r2SCAN gives a single interstitial Sn atom in a-SiBCN:H with 8% H (charge state +2, EF at midgap, averaged over the lowest-energy site of each cell) (remark: not checked against measurements; the glass is a bond-switching model; the guest binds to a flaw of the glass in some cells; the glass settled further in some cells) an insertion energy relative to bulk Sn of 1.65 eV and an E_sol (ref. free Sn atom) of -1.48 eV. HSE06 ΔSCF predicts that an O atom (bonded to 2 Si at 1.65 to 1.68 Å with an angle of 129°; 4.0 Å from the defect's centre; 0.1 Å into the Si from the interface) at a Si vacancy (charge -2; 3.4 Å into the Si from the interface) in a stack of SiO2/Si(001) stack (structure 3) (remark: atoms' shifts narrowly missed their lab check; one small model of the interface) has an O 1s chemical shift relative to the same atom in the absence of the defect of -1.27 eV. rev-vdW-DF2 gives the reaction SiH2I2* → SiH2I* + I* on Ni/Si-terminated NiSi(111) precovered with 2.6 PF3 per nm² (1.16 nm² cell) (remark: the layer rearranges into a higher form than its reference, and a lower one may exist) a stretched Si-I bond length in the TS geometry (bond breaking) of 2.85 angstrom, an abs(ν_imag) at the TS, rigid slab of 182 1/cm, a net adsorbate charge at the transition state from Bader analysis of 0.05 e and a zero-point energy correction to the forward activation energy of -0.06 eV. transition-state theory on r2SCAN+rVV10 predicts that the etch step (*Si)(*SiH)Si(OH)2 + H2O(g) → (*SiH)Si(OH)3 + *SiH (H2O breaking the Si-Si back bond; once the site has reacted with 1 H2O) on (110)-oriented silicon in which every top surface atom carries one H atom (lateral cell size: 1.25 nm²) (remark: this method missed its lab check on barriers) has a log10 of the rate of passage through the TS in s⁻¹ per free site from the gas-phase reactant at 1 Torr and 25 °C of -8.1, a log10 of the rate of passage through the TS in s⁻¹ per free site from the gas-phase reactant at 1 Torr and 250 °C of -3.4, a log10 of the rate of passage through the TS in s⁻¹ per free site from the gas-phase reactant at 1 Torr and 600 °C of -0.8, a log10(k/s⁻¹) for barrier crossing from the adsorbed state at 25 °C of -5.5, a log10(k/s⁻¹) for barrier crossing from the adsorbed state at 250 °C of 2.4 and a log10(k/s⁻¹) for barrier crossing from the adsorbed state at 600 °C of 6.6. r2SCAN+rVV10 predicts that initially bare ZrN(100), after replacing 1.2 N per nm² by 2 O each (0.84 nm² cell) has a work function (WF) of 2.81 eV and a Φ(modified) − Φ(unmodified) of 0.52 eV. r2SCAN+rVV10 predicts that the reaction AlCl3(g) → AlCl2* + Cl* (dissociative adsorption; AlCl2 goes to the Al adatom and Cl to the Al rest atom) at an adatom and the nearest rest atom (bare Al and bare Al) on bare AlN(0001)-2×2 surface with Al adatoms (1.00 nm² simulation cell) (remark: the saddle may be that of another motion) has a zero-point vibrational energy (ZPVE) correction to the barrier height, measured from the adsorbed state of 0.00 eV and a zero-point vibrational contribution to the energy of the activated complex, relative to the separated reactants of 0.01 eV. harmonic transition-state theory on rev-vdW-DF2 predicts that Mo(c-CCHCHCHCH)(CH2CHCH2)(CO)2* → Mo(CH2CHCH2)(CO)2* + c-CCHCHCHCH* on Mo(110) (remark: this method missed its lab check on barriers; an adsorbate's ring lies on the surface, and has nearly left its metal) has a log10 of the forward rate constant in s⁻¹ at 200 °C of 8.5, a log10 of the forward rate constant in s⁻¹ at 300 °C of 9.2 and a log10 of the forward rate constant in s⁻¹ at 400 °C of 9.8. r2SCAN on r2SCAN+rVV10 geometries predicts that a surface Si atom (bonded to 2 Si and 4 Ti, and to Si of the adsorbate; 0.1 Å above the adsorbate-free surface's top heavy atom; one of 2 alike) beside intact adsorbed SiH3 on bare (001) surface of C54-TiSi2 (surface coverage 0.64 nm⁻²) (remark: the thin slab distorts; the surface is metastable, as it has a lower form) has a Si Bader charge (ground state) of -0.47 e and a Bader charge on Si in the core-hole state, including the charge of the hole of -1.26 e. r2SCAN+rVV10 predicts that free-standing 1T-HfS2 monolayer with In at the S site (remark: a further charge may be stable) has a thermodynamically stable charge state with the Fermi level at mid-gap of 2 e. r2SCAN+rVV10 predicts that a bilayer of SnSSe (S-Sn-Se from the bottom) with its upper layer shifted 5/6 of the cell's long diagonal from AbC CaB stacking (labels start at the bottom plane, capital letters mark anions, AbC AbC stacking sits at 1/3) (remark: not checked against measurements) has an E_rel (reference: AbC AbC stacking) of 54.13 meV per unit cell, an interlayer spacing d (between the facing atomic planes) of 3.545 angstrom and a ΔV (top vacuum − bottom vacuum) of 596.3 mV. r2SCAN+rVV10//rev-vdW-DF2 gives adsorbed CH3CHI on a ruthenium (0001) surface already covered with 1.3 ethylbenzene molecules per square nanometer (1.59 nm² cell, PhEt: ethylbenzene) (remark: the same calculation in rev-vdW-DF2 missed its lab check on clean surfaces; an adsorbed state may be short-lived; the clean surface's cell may differ in width) a change in adsorption energy relative to the clean surface (positive = weaker binding) of 0.12 eV. HSE06 predicts that a Si dangling bond (backed by two Si and one Ge, a centre of the Pb family) with added H near the interface of SiO2 on strained Si0.75Ge0.25(001), lattice-matched in-plane to Si (z = 0.9 Å into Si0.75Ge0.25, with z = 0 at interface 1) (remark: one site in one model; shallow levels aren't counted; a lower structure may be missing) has a lowest-energy charge state over the entire Si0.75Ge0.25 bandgap of 0.00 e. binary-encounter-Bethe (BEB) theory on G0W0 levels//ωB97X-D3(BJ) gives gaseous SO2I2 (name: diiododioxosulfur) (remark: not checked against measurements) an electron-impact TICS at 100 eV of 15.0 Å², an electron-impact TICS at 200 eV of 11.6 Å², an electron-impact TICS at 500 eV of 6.72 Å² and an electron-impact TICS at 1000 eV of 4.05 Å². HSE06 on r2SCAN geometries gives Al-site-doped AlP (F-43m) with 7.6×10²⁰ C atoms per cm³ (3.12% of that sublattice) (periodic charge-neutral doping, pristine r2SCAN lattice constants, SOC not included) (remark: not checked against measurements) a CB velocity ratio (doped/undoped, corrected for zone folding, at the EF expected for 1 e⁻ per dopant) of 0.84, a spectral weight of the unfolded conduction band at the hypothetical EF for n = N_dopant of 66 %, a C contribution to the conduction band at the energy reached by filling it with one electron per dopant of 8.2 % and a CB weight on replaced host atom (undoped, at EF for n = N_dopant) of 1.7 %. r2SCAN gives an O atom (bonded to 1 In and 2 Ga; 2.56 Å from the defect) at interstitial H (charge -1; as H on metal; nearest metals Ga at 1.9 Å, In at 1.9 Å, Ga at 3.0 Å, Ga at 3.2 Å and Ga at 3.3 Å) in In-Ga-Zn oxide (amorphous, 2:3:1 metal atomic ratio) (remark: such values missed their lab check; a learned potential made the glass; usually not the lowest form at this charge) a NQCC C_Q for ¹⁷O of 4.97 MHz and a η (EFG) of 0.07. r2SCAN on r2SCAN+rVV10 geometries predicts that a surface Ta atom (bonded to 10 Ta, and to F of the adsorbate; level with the adsorbate-free surface's top heavy atom; one of 4 alike) beside reacted MoF6 (split into F4Mo (on Ta) and 2 × F (on Ta)) on adsorbate-free Ta(110) (surface coverage 0.81 nm⁻²) (remark: other products may be lower) has a Ta Bader charge (ground state) of 0.14 e, a Bader charge on Ta in the core-hole state, including the charge of the hole of -0.54 e and a range of initial-state Ta 4f7/2 core-level shifts among like atoms (max − min) of 0.18 eV.